Simulation summary

Compound & Symmetry & Theory & Remark & Total magnetic moment per atom [Bohr magnetons per atom] \\
\hline
monoclinic Ni$_{9}$O$_{14}$ & C2, #5 & r²SCAN+U & - & 0.0 \\
tetragonal Sr$_{4}$Sm$_{4}$Ga$_{3}$AlO$_{16}$ & P4mm, #99 & rev-vdW-DF2 & 4f moments left out & 0.0 \\
monoclinic Cs$_{2}$RuIr$_{7}$Te$_{16}$ & Pm, #6 & r²SCAN+rVV10 & - & 0.0 \\
cubic AlBH$_{4}$ & F-43m, #216 & r²SCAN+rVV10 & - & 0.0 \\
InGe4SbTe6 & P-3m1 & r²SCAN+rVV10 & - & 0.0 \\
rhombohedral RbTa$_{8}$C$_{4}$Se$_{8}$ & R3m, #160 & r2SCAN & - & 0.0 \\
tetragonal ThGeO$_{4}$ & I4$_{1}$/amd, #141 & r2SCAN & - & 0.0 \\
monoclinic Cu$_{2}$SiTe$_{3}$ & Cc, #9 & r2SCAN & - & 0.0 \\
monoclinic Li$_{3}$Ba$_{5}$Ag$_{2}$Te$_{5}$F$_{5}$ & P2/c, #13 & HSE06 & - & 0.0 \\
monoclinic Li$_{4}$Sr$_{2}$CaSi$_{2}$N$_{6}$ & C2/m, #12 & r2SCAN & - & 0.0 \\
MnRh2Ga2Al2 & P4mm & r2SCAN & the magnetic order is undecided & 0.0 \\
orthorhombic LiHg$_{2}$GaS$_{4}$ & Pmn2$_{1}$, #31 & r2SCAN & - & 0.0 \\
trigonal Ni(NO$_{3}$)$_{2}$ & P-3, #147 & r²SCAN+U+rVV10 & the magnetic order is undecided & 0.2 \\
trigonal NiHf$_{2}$S$_{4}$ & P-3m1, #164 & r2SCAN & - & 0.0 \\
orthorhombic MoFeSi & Cmcm, #63 & r²SCAN+rVV10 & - & 0.0 \\
rhombohedral AgIn(CO$_{3}$)$_{2}$ & R-3, #148 & r²SCAN+rVV10 & - & 0.0 \\
trigonal Ca$_{3}$MgTe$_{4}$ & P-3m1, #164 & r²SCAN+rVV10 & - & 0.0 \\
tetragonal LiMg$_{2}$AlV$_{4}$O$_{8}$ & I-42d, #122 & r²SCAN+U & - & 0.0 \\
monoclinic Bi$_{3}$MoO$_{6}$Cl$_{3}$ & C2/m, #12 & r²SCAN+D4 & - & 0.0 \\
orthorhombic YInN$_{2}$ & Pna2$_{1}$, #33 & HSE06 & - & 0.0 \\
tetragonal Fe$_{3}$CuAl$_{4}$ & P4/mmm, #123 & r2SCAN & the magnetic order is undecided & 0.3 \\
triclinic Cs$_{2}$TlBiS$_{3}$ & P-1, #2 & r²SCAN+rVV10 & - & 0.0 \\
orthorhombic SrTiO$_{2}$F & Pnma, #62 & r2SCAN & - & 0.0 \\
MoOsB4 & P-6m2 & r2SCAN & - & 0.0 \\